- ScGa$_{2}$AlN$_{4}$ (P$\bar{4}$2m), substitutional Y impurity at the Al site, 1 in 4: HSE theoretical widest gap near the Fermi level 3.545 eV, theoretical gap between filled and empty levels 3.545 eV